Simulation summary

- Mn3Co2Te6 (R-3): r2SCAN (remark: doubtful: the reference from which the result counts may be unsound) Co5Te6–Mn5Te6 mixing energy (R-3 endmembers as reference) -18.08 meV/atom